| formula | case | functional | remark | reactant complex energy with respect to the isolated molecule and the empty glass [eV] |
|---|---|---|---|---|
| Si40O40N18C10H14 model of amorphous SiOCN with 11 at.% hydrogen | reaction Si-N + H2O → Si-OH + H-N of one molecule with one Si-N bond, for one typical Si–N bond of length 1.72 Å, Si bound to 2 O and 2 N, departing N bound to 3 Si, Si–N–Si angles of 122° and 127° to this bond | r²SCAN on r²SCAN+rVV10 geometries | not checked against measurements; the glass is a bond-switching model | -0.16 |
| a-SiO2 with OH:Si = 1:6 (Si36O75H6 cell) | reaction Si-O + HF → Si-F + H-O of one molecule with one Si-O bond, one bond chosen as representative, 1.61 Å long, coordination 4 O at the attacked Si and 2 Si at the leaving O, angle at that O 156° | rev-vdW-DF2 on r²SCAN+rVV10 geometries | not checked against measurements; the glass is a bond-switching model | -0.10 |